First-principles data

InMe3 adsorbed on hydroxylated monoclinic ZrO2(001), with 7.5 bridging OH per nm², coverage 0.93 per nm², intact by r2SCAN+rVV10 -> shortest interfacial In-O bond, adsorbate In to substrate O 2.29 angstrom, largest change in indium-carbon bond length on adsorption 0.042 angstrom